Calculated properties

HSE06 run on NaCaClBr2 (Cmcm), (100) surface, 6.2 Å film finished: surface energy = 0.30 J m⁻²
r²SCAN run on orthorhombic Ni2VP3(010) surface (Pmc21), thickness t = 8.6 Å finished: surface energy = 1.68 J m⁻²
HSE06 run on cubic CaMgAgGa(110) surface (F-43m), thickness t = 4.9 Å (remark: doubtful: it includes the strain energy of another functional's geometry) finished: surface energy = 0.59 J m⁻²
HISS run on tetragonal MnAl(101) surface (P4/mmm), thickness t = 8.5 Å (remark: doubtful: it includes the strain energy of another functional's geometry) finished: surface energy = 1.14 J m⁻²
PET-OMat-S (machine-learned potential) run on monoclinic Mo2PtPd6(100) surface (C2/m), thickness t = 11.0 Å finished: surface energy = 1.70 J m⁻²
r²SCAN run on tetragonal Mn2Fe3Pt2Ni3(110) surface (P4mm), thickness t = 3.7 Å (remark: not the ground state) finished: surface energy = 1.99 J m⁻²
LDA run on Mg2BN2Br (C2/c), (001) surface, 12.2 Å film finished: surface energy = 0.64 J m⁻²
HSE06 run on Au4CuGa (Cmmm), (010) surface, 21.7 Å film (remark: doubtful: it includes the strain energy of another functional's geometry) finished: surface energy = 0.76 J m⁻²
HSE06 run on hexagonal Zr6Al2P(10-10) surface (P-62m), thickness t = 6.5 Å (remark: doubtful: it includes the strain energy of another functional's geometry) finished: surface energy = 2.11 J m⁻²
r²SCAN run on hexagonal TaNb3C2N2(11-20) surface (P-6m2), thickness t = 4.5 Å finished: surface energy = 3.05 J m⁻²
r²SCAN+D3(BJ)-ATM run on rhombohedral BaZnAl2(11-20) surface (R-3m), thickness t = 6.5 Å finished: surface energy = 0.74 J m⁻²
HSE06 run on monoclinic CdZn3Se2Te2(010) surface (Cm), thickness t = 6.3 Å finished: surface energy = 0.26 J m⁻²
LDA run on Hf2VC3 (P-3m1), (10-10) surface, 5.5 Å film (remark: doubtful: it includes the strain energy of another functional's geometry) finished: surface energy = 3.42 J m⁻²
HSE06 run on KZnP (P63/mmc), (11-20) surface, 10.1 Å film finished: surface energy = 0.54 J m⁻²
HISS+SOC run on orthorhombic Rb2MgHF3(100) surface (Immm), thickness t = 8.1 Å (remark: doubtful: it includes the strain energy of another functional's geometry) finished: surface energy = 0.34 J m⁻²
PBEsol run on monoclinic NiSn6Bi(110) surface (C2/m), thickness t = 3.4 Å finished: surface energy = 0.63 J m⁻²
SevenNet-0 (machine-learned potential) run on SrPO3F (P21/c), (001) surface, 3.4 Å film finished: surface energy = 0.27 J m⁻²
PBEsol run on tetragonal ScZr8(001) surface (I4/mmm), thickness t = 6.6 Å finished: surface energy = 1.55 J m⁻²
MACE-MPA-0+D3(BJ) (machine-learned potential) run on monoclinic Rb4IrO4(010) surface (C2/m), thickness t = 12.9 Å finished: surface energy = 0.71 J m⁻²
r²SCAN+rVV10 run on trigonal Hf2PdNi3Al2(11-20) surface (P3m1), thickness t = 8.2 Å finished: surface energy = 2.39 J m⁻²
HSE06 run on orthorhombic La2CoPtGe4(010) surface (Amm2), thickness t = 10.7 Å (remark: doubtful: it includes the strain energy of another functional's geometry) finished: surface energy = 1.35 J m⁻²
MACE-MPA-0 (machine-learned potential) run on tetragonal ZrCuSi2(100) surface (P4/nmm), thickness t = 7.4 Å finished: surface energy = 1.80 J m⁻²
optB88-vdW run on LiAlSe2 (Pna21), (010) surface, 8.3 Å film (remark: doubtful: it includes the strain energy of another functional's geometry) finished: surface energy = 0.64 J m⁻²
r²SCAN+D4+SOC run on tetragonal LaAuZn2In(100) surface (I-4m2), thickness t = 6.5 Å (remark: doubtful: it includes the strain energy of another functional's geometry) finished: surface energy = 1.16 J m⁻²
SevenNet-l3i5 (machine-learned potential) run on tetragonal BaLaAu4(100) surface (I-4m2), thickness t = 4.2 Å finished: surface energy = 0.45 J m⁻²
PET-OMat-S (machine-learned potential) run on monoclinic Ni3Cu4(001) surface (C2/m), thickness t = 15.6 Å finished: surface energy = 1.96 J m⁻²
MEAM (force field) run on CoNi4 (I4/m), (110) surface, 11.6 Å film finished: surface energy = 2.13 J m⁻²
HSE06 run on trigonal ordered Mg0.25Zn0.75Te(11-20) surface (P3m1), thickness t = 4.3 Å finished: surface energy = 0.21 J m⁻²
PET-MAD-S 1.6+D3(BJ) (machine-learned potential) run on trigonal Cd3HgS2Te2(11-20) surface (P3m1), thickness t = 4.4 Å finished: surface energy = 0.31 J m⁻²
r²SCAN+D3(BJ) run on tetragonal LaPd4Sn6(001) surface (I-42m), thickness t = 15.0 Å finished: surface energy = 0.80 J m⁻²
PBEsol run on ThIrBi (F-43m), (110) surface, 4.8 Å film finished: surface energy = 1.06 J m⁻²
LDA run on monoclinic Ga2BP3(010) surface (Cm), thickness t = 10.9 Å (remark: doubtful: it includes the strain energy of another functional's geometry) finished: surface energy = 1.07 J m⁻²